First-principles data

crystal  symmetry  case  method  remark  result
rhombohedral perovskite lanthanum aluminate  -  [0001] axis strained uniaxially by +2%  PBEsol  -  energy relative to the unstrained structure 4.603 meV atom⁻¹; axial stress under uniaxial loading (tensile positive) 7.031 GPa
Bi3SbSe6  -  2D form, uniaxial strain of +2% in the sheet plane, transverse to the shortest primitive vector, no Poisson relaxation  PBEsol  -  energy relative to the unstrained structure 2.277 meV atom⁻¹; uniaxial membrane stress (negative in compression) 1.289 N/m
Co3NiGeSi3  R3  -2% biaxial strain in the (0001) plane  PBEsol  doubtful  energy relative to the unstrained structure 11.40 meV atom⁻¹
orthorhombic ordered Zr0.25Ti0.75Si2  C222  [100] axis strained uniaxially by -1%  PET-OMat-S (machine-learned potential)  -  energy relative to the unstrained structure 1.118 meV atom⁻¹; axial stress under uniaxial loading (tensile positive) -2.452 GPa
GeSiO4  Cmmm  +1.5% uniaxial strain along [100], other dimensions held  PET-MAD-S 1.6+D3(BJ) (machine-learned potential)  -  energy relative to the unstrained structure 3.330 meV atom⁻¹; axial stress under uniaxial loading (tensile positive) 8.196 GPa
zincblende boron phosphide  -  [111] axis strained uniaxially by -1.5%  GFN1-xTB (tight binding)  -  energy relative to the unstrained structure 3.074 meV atom⁻¹; axial stress under uniaxial loading (tensile positive) -5.537 GPa
rhombohedral Er2CuAl3  R-3m  [0001] axis strained uniaxially by +1.6%  SevenNet-0 (machine-learned potential)  -  energy relative to the unstrained structure 1.407 meV atom⁻¹; axial stress under uniaxial loading (tensile positive) 1.476 GPa
MgZn3O4  P3m1  +1% biaxial strain in the (0001) plane  PBEsol+D3  -  energy relative to the unstrained structure 1.364 meV atom⁻¹; mean in-plane normal stress in the tension-positive convention 1.714 GPa
rhombohedral ordered InP0.75As0.25  R3m  (0001)-plane biaxial strain: +2%  GFN1-xTB (tight binding)  -  energy relative to the unstrained structure 7.188 meV atom⁻¹; mean in-plane normal stress in the tension-positive convention 2.121 GPa
FeCoSi4  R-3m  +2.4% uniaxial strain along [1-100]  PET-OMat-S (machine-learned potential)  -  energy relative to the unstrained structure 3.061 meV atom⁻¹; axial stress under uniaxial loading (tensile positive) 3.087 GPa
rhombohedral ordered SnS1.75Se0.25  R3m  (10-10)-plane biaxial strain: -2.4%  LDA  -  energy relative to the unstrained structure 8.397 meV atom⁻¹; mean in-plane normal stress in the tension-positive convention -2.468 GPa
tetragonal Bi2Se  I4_1/amd  [001] axis strained uniaxially by +1%  GFN1-xTB (tight binding)  -  energy relative to the unstrained structure 0.787 meV atom⁻¹; axial stress under uniaxial loading (tensile positive) 0.794 GPa
rock-salt BaTe  Fm-3m  -3% uniaxial strain along [111]  PBEsol  -  energy relative to the unstrained structure 3.426 meV atom⁻¹; axial stress under uniaxial loading (tensile positive) -0.832 GPa
trigonal Ga2Al2N3As  P3m1  [11-20] axis strained uniaxially by -2%  CHGNet 0.3.0 (machine-learned potential)  -  energy relative to the unstrained structure 1.900 meV atom⁻¹; axial stress under uniaxial loading (tensile positive) -2.213 GPa
orthorhombic ordered GaP0.5As0.5  Pmn2_1  (001)-plane biaxial strain: +1%  PET-OMat-S (machine-learned potential)  -  energy relative to the unstrained structure 1.522 meV atom⁻¹; mean in-plane normal stress in the tension-positive convention 1.082 GPa
pilsenite (Bi4Te3)  -  (0001)-plane biaxial strain: +1.5%  LDA  -  energy relative to the unstrained structure 3.098 meV atom⁻¹; mean in-plane normal stress in the tension-positive convention 0.981 GPa
PtSSe  -  sheet, +0.8% biaxial strain in its plane  PBEsol  -  energy relative to the unstrained structure 1.207 meV atom⁻¹; average in-plane stress σ2D (+ tensile, − compressive) 0.782 N/m
rhombohedral ScBi2AlO6  R3  (0001)-plane biaxial strain: +1%  PBE  -  energy relative to the unstrained structure 2.036 meV atom⁻¹; mean in-plane normal stress in the tension-positive convention 2.803 GPa
defect chalcopyrite CdAl2Te4  -  [100] axis strained uniaxially by -2%  MACE-MPA-0 (machine-learned potential)  -  energy relative to the unstrained structure 1.142 meV atom⁻¹; axial stress under uniaxial loading (tensile positive) -0.533 GPa
hexagonal MnTe (manganese telluride)  P6_3/mmc  strained +4.5% in shear between [11-20] and [0001]  PET-OMat-S (machine-learned potential)  doubtful: it relaxed to a cell whose proportions differ from the given one's by over 8%  energy relative to the unstrained structure 3.284 meV atom⁻¹; shear component of the stress tensor 0.999 GPa
zinc-blende AlAs  F-43m  +1% biaxial strain in the (001) plane  CHGNet 0.3.0 (machine-learned potential)  -  energy relative to the unstrained structure 0.430 meV atom⁻¹; mean in-plane normal stress in the tension-positive convention 0.460 GPa
trigonal ordered Sn0.25Si0.25Ge0.5  P3m1  [1-100] axis strained uniaxially by +3.6%  PET-MAD-S 1.6 (machine-learned potential)  -  energy relative to the unstrained structure 8.494 meV atom⁻¹; axial stress under uniaxial loading (tensile positive) 3.132 GPa
rhombohedral HfSSe  R3m  [1-100] axis strained uniaxially by +1.2%  r2SCAN+D3(BJ)  -  energy relative to the unstrained structure 1.299 meV atom⁻¹; axial stress under uniaxial loading (tensile positive) 1.557 GPa
Ca3Mg3Gd2  R-3m  +2.4% biaxial strain in the (0001) plane  PET-OMat-S (machine-learned potential)  -  energy relative to the unstrained structure 7.915 meV atom⁻¹; mean in-plane normal stress in the tension-positive convention 1.665 GPa
TaRe2S5Se  -  2D form, +2.4% in-plane uniaxial strain perpendicular to the shortest lattice vector  SevenNet-l3i5 (machine-learned potential)  -  energy relative to the unstrained structure 4.005 meV atom⁻¹; uniaxial membrane stress (negative in compression) 1.806 N/m
In2AlN3  P3m1  -2% biaxial strain in the (0001) plane  MACE-MPA-0+D3(BJ) (machine-learned potential)  -  energy relative to the unstrained structure 8.726 meV atom⁻¹; mean in-plane normal stress in the tension-positive convention -5.238 GPa
C (carbon)  -  2D form, biaxial strain ε∥ = +1.5%  LCBOP (force field)  -  energy relative to the unstrained structure 14.02 meV atom⁻¹; average in-plane stress σ2D (+ tensile, − compressive) 5.464 N/m
ScInN2  R-3m  +2.4% uniaxial strain along [1-100], other dimensions held  PET-MAD-S 1.6+D3(BJ) (machine-learned potential)  -  energy relative to the unstrained structure 7.980 meV atom⁻¹; axial stress under uniaxial loading (tensile positive) 8.846 GPa
rhombohedral Mo6Co7  R-3m  (0001)-plane biaxial strain: +1.6%  PBEsol  doubtful  energy relative to the unstrained structure 10.64 meV atom⁻¹
alpha-quartz silica  -  [1-100] axis strained uniaxially by +3%  rigid-ion Morse (force field)  -  energy relative to the unstrained structure 2.633 meV atom⁻¹; axial stress under uniaxial loading (tensile positive) 2.217 GPa
orthorhombic Ta2NiS5 (tantalum nickel sulfide)  Cmcm  (010)-plane biaxial strain: +1%, cell clamped out of plane  PBE+D3(BJ)  -  energy relative to the unstrained structure 2.259 meV atom⁻¹; mean in-plane normal stress in the tension-positive convention 1.792 GPa
PbZrBr6  -  sheet, -3% biaxial strain in its plane  PBEsol  -  energy relative to the unstrained structure 5.500 meV atom⁻¹; average in-plane stress σ2D (+ tensile, − compressive) -0.538 N/m